crystal; symmetry; system; functional; remark; result
Si; Fd-3m; ordered substitutional alloy with O occupying 1/16 of the Si sites, uncharged Imm2 Si15O, (111)[11-2] slip system, all stresses but the applied shear relaxed; r2SCAN; the cell distorts with no load, and only one orientation of that was followed; "shear stress based on instantaneous area at a shear strain γ of 1.4% 0.64 GPa; shear stress based on instantaneous area at a shear strain γ of 3.5% 1.55 GPa; shear stress based on instantaneous area at a shear strain γ of 7% 2.96 GPa; shear stress based on instantaneous area at a shear strain γ of 10.5% 4.23 GPa; shear stress based on instantaneous area at a shear strain γ of 14% 5.32 GPa; shear stress based on instantaneous area at a shear strain γ of 17.5% 6.21 GPa"
AlN; P63mc; ordered substitutional alloy with B occupying 1/8 of the Al sites, wurtzite-type, uncharged Al7BN8 cell in space group P3m1, under pure shear stress along [-12-10] on (10-10), remaining stresses relaxed; r2SCAN; -; shear stress based on instantaneous area at a shear strain γ of 12.6% 15.1 GPa